Ru (P63/mmc), jump of one solute Sb atom into a neighboring Ru vacancy, 2.7 Å jump with fractional vector 1, 1, 0 / RPBE + a wind-force scattering model (remark: the same calculation in r2SCAN missed its lab check; its sign is often wrong in transition metals) / electromigration wind-force coefficient K, Z*<sub>wind</sub> × ρ, with j parallel to the jump vector (negative = force in the direction of electron flow): 109 μΩ·cm